Formula & Symmetry & Case & Theory & Remark & Result & measured \\
\hline
TmAcSc2O6 & Pmc21 & - & DFT-r2SCAN & - & bulk modulus 169 GPa & - \\
monoclinic gallium(III) oxide & - & temperature: 300 & DFT-r2SCAN & - & lattice thermal conductivity in its best direction at 300 K by the Boltzmann equation in r2SCAN 21.87 W/(m K); mean lattice thermal conductivity with one isotope of each element at 300 K by the Boltzmann equation in r2SCAN 17.80 W/(m K); share of the heat-carrying phonons' scattering that is by four-phonon collisions at 300 K by the Boltzmann equation in r2SCAN 4.7 %; free path beyond which half of the heat is carried at 300 K by the Boltzmann equation in r2SCAN 73.0 nm; lattice thermal conductivity along a at 300 K by the Boltzmann equation in r2SCAN 13.75 W/(m K); lattice thermal conductivity along b at 300 K by the Boltzmann equation in r2SCAN 21.87 W/(m K) & thermal conductivity 21 W/(m K) (β) \\
Ge₂PtS₂(11-20) surface & R-3 & - & r2SCAN+rVV10 & - & work function 5.0 eV & - \\
Mg₃Mn₂Mo₇N₁₄OZn₃ & P3m1 & temperature: 300 & Boltzmann equation in r2SCAN & without scattering by spins & mean lattice thermal conductivity in r2SCAN at 300 K 17.0 W/(m K) & - \\
In₃Li₃PdPt₃SnTi₄ & R3m & - & r2SCAN+rVV10 & - & volume 16 Å³/atom & - \\
CsGeTe₂(011) surface & P2₁/c & - & r2SCAN+rVV10 & - & ionization potential 3.6 eV & - \\
ScBeB & P63/mmc & - & DFT-r2SCAN & - & volume 12 Å³/atom & - \\
Be₇Cd₂Te₁₀Zn & C2 & - & r2SCAN+rVV10 & - & shear modulus 32 GPa; Young's modulus 80 GPa & - \\